Simulation summary

Task: estimate the DFT (PBE) result for MnRu3 [P4/mmm] (remark: doubtful).
Answer: density of states within about 0.2 eV of the Fermi level 1.283 states/eV per atom and mean Fermi velocity 4.344 10⁵ m/s